Compound  Space group  System  Method  Remark  Result
an isolated pair of neutral Al and I atoms  -  lowest electronic state found, head-on collision, by centre-of-mass energy  scalar-relativistic MP2  not checked against measurements  classical turning point at 3000 eV 0.3684 angstrom
α-Al2O3  R-3c  interstitial N, in its lowest form at each charge  r2SCAN meta-GGA  not checked against measurements  E(0/-) - E_VBM 3.08 eV; pressure coefficient of the energy separation from the VBM up to the (0/-1) level -6 meV/GPa; ∂(E_CBM − ε(0/-1))/∂P 56 meV/GPa
rutile germanium dioxide  P42/mnm  complex of N replacing O and the O vacancy (NO–VO), charge +1, atom: Ge with 4 O at 1.78 to 1.92 Å and 1 N at 1.79 Å, 1.8 Å from the defect  PBEsol ΔSCF on r2SCAN geometries  such values missed their lab check  Ge 2p core-level shift relative to the perfect crystal 0.22 eV
indium gallium zinc oxide (ZnInGaO4)  R3m  indium monovacancy (V_In), ordered approximant, net defect charge -3 e  DFT (PBEsol)  its small supercell probably lowers the symmetry; a lower structure may have been missed; this charge state may not be the stable one  minimum vacancy-to-oxygen distance d_min 2.41 angstrom; vacancy–O distance (2nd to 4th nearest O atoms) 2.43 angstrom; d(vacancy–O) for the 5th–6th closest O 2.46 angstrom
amorphous multicomponent oxide with In, Ga and Zn cations in a mole ratio of 2:1:1  -  O atom (of a hydroxyl; neighbours Ga at 2.12 Å (which has 6 O), In at 2.18 Å (6 O), In at 2.33 Å (6 O); H at 0.978 Å; 0.98 Å from the defect) at interstitial H (charge +1; as a hydroxyl; nearest metals In at 2.6 Å, In at 2.8 Å, Ga at 2.8 Å, In at 2.9 Å and Ga at 3.1 Å), spectrum broadened by 1 eV, photon energies calibrated using the experimental ZnO peak  r2SCAN with a full core hole  such values missed their lab check; a learned potential made the glass  leading-edge position of the O K-edge XAS at σ_abs = 0.25 Mb 533.62 eV; O K-edge XAS centroid (528–548 eV) 539.31 eV; photon energy at the only peak of the oxygen K-edge X-ray absorption spectrum 535.8 eV
Cu interstitial in a-Al3O3N  -  most stable site in each amorphous cell, cell-averaged  HSE06 on r2SCAN geometries  not checked against measurements; a learned potential made the glass; a charge between them is left out, as it didn't stay on the guest  E(+/-) - E_VBM 3.76 eV
amorphous Ga2O3 (a-Ga2O3)  -  Ga atom (bonded to 5 O; 3.61 Å from the defect) at interstitial H (charge -1; as H on metal; nearest metals Ga at 1.7 Å, Ga at 1.8 Å, Ga at 2.6 Å, Ga at 3.2 Å and Ga at 3.4 Å)  HSE06 on r2SCAN geometries  such values missed their lab check; a learned potential made the glass; usually not the lowest form at this charge; the sign means little, as η is near 1  ⁷¹Ga C_Q 17.6 MHz
diamond cubic silicon  Fd-3m  complex of a N substitutional and a C interstitial defect (N_Si–C_i), ground-state structure at each charge state q  r2SCAN meta-GGA  -  min eig(P_ij), elastic dipole tensor, q = +1, E_F − E_VBM = 0 (positive for expansion) -22.6 eV; intermediate principal component of the defect elastic dipole in charge state +1, Fermi energy at the valence-band maximum, positive for a defect that expands the host -10.1 eV; largest eigenvalue of the defect force-dipole tensor at charge +1, with the Fermi level at the valence band edge (positive when the defect expands the lattice) 0.0 eV
gas-phase dissociative electron attachment e⁻ + SnCpMe3 → SnCpMe2 + CH3⁻  -  -  B2GP-PLYP-D3(BJ)//ωB97X-D3(BJ)  not checked against measurements  thermochemical threshold at 0 K 2.91 eV
adsorbate-free Mo(110)  -  Si atom (in SiH3; bonded to 3 H, and to 3 Mo of the surface) of the adsorbed product of the step SiH3(NiPr2) → SiH3* + NiPr2*, coverage = 0.89/nm2  PBEsol ΔSCF on r2SCAN+rVV10 geometries  its lab check passed, but had no case like this; the product may have lower forms  E_B(Si 2p3/2) (E_F = 0, calibrated to one experimental line) 99.80 eV
β-silicon nitride  -  complex of C replacing N and the N vacancy (CN–VN), charge -1, spin 1/2, on the N site with 3 Si at a mean 1.73 Å and the N site with 3 Si at a mean 1.74 Å, about Cs symmetry, nucleus: N with 3 Si at 1.72 to 1.75 Å, 1.75 Å from the atom with the most spin, mean of 2 alike  r2SCAN on HSE06 geometries  in a test radical the isotropic part was over 25% off the all-electron value  ¹⁴N isotropic hyperfine coupling constant 14.4 MHz; ¹⁴N dipolar HFCC A_dip (A∥ = A_iso + 2A_dip) 1.87 MHz
hydroxylated α-cristobalite SiO2(101) with 4.9 single silanols per nm²  -  reaction O-SiMe3* + SiH2(NEt2)2 → O-SiH2(NEt2)* + SiMe3(NEt2) (inhibitor's displacement; following O-H* + SiMe3(NMe2) → O-SiMe3* + HNMe2; the grafted Si is bonded to one O of the surface), 1.63 nm² supercell  ωB97M-V//r2SCAN+rVV10  not checked against measurements; a higher saddle may lie on the way  activation energy with respect to the adsorbed reactant 2.26 eV; transition state energy with respect to the isolated reactants 1.20 eV; E_a,rev (from adsorbed products) 1.83 eV; overall barrier height, largest energy difference between any state and a later, higher one, counting desorption 2.26 eV
clean monoclinic ZrO2(-111)  -  ordered monolayer of the sulfonic acid C18H38O3S (R-SO3H → RSO3* + H*, R = octadecyl, H* on a surface anion)  BEEF-vdW on rev-vdW-DF2 geometries  not checked against measurements; a small difference, which magnifies errors  differential reaction energy per molecule from 2.25 to 4.51 molecules/nm² (negative = favorable) -1.6 eV
reaction 3 Ir(Me-amd)(CO)2(g) + 5 SiH3N(CH3)2(g) → Ir3Si5(s) + 3 CH3CHNCH3(g) + 5 CH3NCH2(g) + 3 HCN(g) + 6 CO(g) + 23/2 H2(g)  -  Me-amd: N,N'-dimethylacetamidinate  CCSD(T) with measured sublimation enthalpies and rev-vdW-DF2's formation energy of the solid  -  enthalpy of reaction at 298 K 7.12 eV
gas-phase reaction Zn(NEt2)2 + HF → ZnF(NEt2) + HNEt2  -  -  r2SCAN-D4//PBE0-D3(BJ)  not checked against measurements  ΔH(298 K) of reaction -50.7 kJ mol⁻¹
dissociation of [Ru(OH)(H2O)5]⁺ into [Ru(OH)2(H2O)4] and H⁺ in aqueous solution  -  -  PBE0-D3(BJ)/SMD//B3LYP-D4 with no outer waters and a literature proton hydration energy  the same calculation in ωB97M-V/SMD missed its lab check; the method's mean absolute error on like measurements is 4.1 log units  acid ionization constant (pK_a) at 25 °C 14.7
germanium (Ge)  Fd-3m  N_i at the 30° Shockley partial, Burgers vector 1/6⟨112⟩, line along ⟨110⟩, glide plane (111), core structure: glide set, with its core atoms paired along the line, one defect per 16.1 Å of line  r2SCAN meta-GGA  this method missed its lab check in Si  dislocation binding energy for a Fermi level 0.09 eV above the valence band maximum, positive if attractive 1.56 eV; dislocation binding energy for a Fermi level 0.23 eV above the valence band maximum, positive if attractive 1.59 eV
neutral Te atom interacting with a neutral Lu atom in vacuum  -  lowest-energy state found, classical scattering from the repulsive branch, as a function of c.m. collision energy  scalar-relativistic CCSD(T)  not checked against measurements  elastic momentum-transfer cross section Q_m at 100 eV 5.70 Å²; elastic momentum-transfer cross section Q_m at 300 eV 3.62 Å²; elastic momentum-transfer cross section Q_m at 1000 eV 2.05 Å²
O vacancy decorated with 2 F atoms near the amorphous HfO2/amorphous In2O3 interface  -  5.4 Å into the a-HfO2 from interface 1  HISS  one site in one model; a nearby site is lower; a lower state of another sort isn't counted; a lower structure may be missing; not checked against measurements  −ΔE for the capture of 2 free F atoms, E_F at the VBM of a-In2O3 4.36 eV; total energy gain from adding 2 free F atoms, with the Fermi level in the middle of the gap of amorphous In2O3 7.32 eV; energy required to remove 2 F as free atoms, with E_F at the CBM of amorphous In2O3 10.28 eV
c-Ge (Fd-3m) containing 1.4×10²¹ In atoms per cm³ on lattice sites (3.12 at.%)  -  neutral dopants in a periodic supercell, undoped r2SCAN lattice parameters, without SOC, CBM taken at L  LAK on r2SCAN geometries  the same calculation in HSE06 missed its lab check  calculated shift in bandgap energy from the undoped to the doped crystal (host-like band edges) -0.123 eV
reaction Al(C2H5)(EtCp)* → Al(C2H5)* + (EtCp)* on Al/Ir-terminated IrAl(110)  -  -  rev-vdW-DF2  this method missed its lab check  energy barrier for the surface reaction from the adsorbed initial state 0.40 eV
Si3Ge:Sb (P-4m2, [Sb] = 7.5×10²⁰ cm⁻³, 2.08% of Si sites)  -  ordered alloy, periodic array of neutral dopants, site beside 2 Si and 2 Ge, at the undoped r2SCAN lattice, site symmetry mm2, no spin-orbit coupling  LAK on r2SCAN geometries  the same calculation in HSE06 missed its lab check; another form is close in energy, and other methods may prefer it  optical mass for the same number of electrons added to the frozen bands of the undoped host 0.456 m_0; unscreened free-carrier plasma energy from rigid filling of the undoped host's conduction bands to the same electron concentration 1.51 eV
TiN(111) covered by 2/3 ML O + 1/3 ML OH, both on the N sites that continue the bulk lattice  -  C atom (in C7H18NSi, which has no bond to the surface; bonded to 3 H and Si; C-Si 1.85 Å; one of 2 alike) of reacted trimethyl(pyrrolidino)silane (turned into C7H18NSi (with H from the slab, with no bond to the surface)), coverage = 1.08/nm2  r2SCAN ΔSCF on r2SCAN+rVV10 geometries  not checked against measurements; an idealized termination; other products may be lower  initial-state part of the C 1s shift (relative to C bonded to 3 H and Si in gaseous SiMe3(NC4H8), after adding the adsorbate-free surface's work function) 1.34 eV
the reaction W(CH3)* + O* → W(CH2)* + OH* on W(110)  -  -  harmonic transition-state theory on optB88-vdW//rev-vdW-DF2  the same calculation in rev-vdW-DF2 missed its lab check on barriers  log10 of the forward rate constant in s⁻¹ at 200 °C, per site at unit coverages -2.6; log10 of the forward rate constant in s⁻¹ at 300 °C, per site at unit coverages -0.2; log10 of the forward rate constant in s⁻¹ at 400 °C, per site at unit coverages 1.5; log10(k_rev/s⁻¹) at 300 °C, per site at unit coverages 10.0